Simulation summary

Within r2SCAN on r2SCAN+rVV10 geometries, a surface Ru atom (bonded to 2 H and 9 Ru, and to Zr of the adsorbate; level with the adsorbate-free surface's top heavy atom; one of 2 alike) beside intact adsorbed Zr(NMe2)4 on H/Ru(0001) (1 ML, fcc hollow) (surface coverage 0.99 nm⁻²) (remark: partly dissociated, with a bond stretched by over 18%; a bond of the surface opens) is found to have a net Bader charge of the ruthenium atom in the ground state of -0.07 e and a Bader atomic charge q(Ru) in the core-hole final state, hole charge counted of -0.35 e.
A surface Ru atom (bonded to 6 Al and 4 Ru, and to C and O of the adsorbate; 0.1 Å above the adsorbate-free surface's top heavy atom; one of 3 alike) beside intact adsorbed Mo(CO)6 on pristine RuAl (110) facet (surface coverage 1.00 nm⁻²) was studied in r2SCAN on r2SCAN+rVV10 geometries (remark: at best metastable, as a reacted form is lower), where its net Bader charge of the ruthenium atom in the ground state equals -1.38 e, its Bader atomic charge q(Ru) in the core-hole final state, hole charge counted equals -1.29 e and its spread of initial-state Ru 3d5/2 binding-energy shifts over like sites (maximum minus minimum) equals 0.14 eV.